DFT results

Calculations on a single adatom of Ru on Co(0001) with one quarter of its top-layer sites taken by Ag with RPBE (remark: the added element's arrangement is assumed) yield a distance to the nearest Co atom (at its lowest site) of 2.40 Å, a height above the clean surface's outermost atom (at its lowest site) of 1.05 Å, a Bader charge (at its lowest site) of -0.16 e and a magnitude of its Hirshfeld spin moment (at its lowest site) of 1.89 μB.